DFT results

r²SCAN+rVV10 run on FePd (iron palladium) in R-3m (remark: doubtful: it includes the strain energy of another functional's geometry) finished: E_form = -0.03 eV atom⁻¹